Computed values

## Co2Pd2Te (Fdd2)
DFT-PBEsol results
density: 10.59 g/cm³
states at Fermi level: 1.10 per eV per atom

## Sr2AgHgSnSb (P3m1)
r2SCAN+rVV10 results
density: 6.93 g/cm³
energy above competing phases: 11 meV/atom
cohesive energy: 3.10 eV/atom
states at Fermi level: 0.04 per eV per atom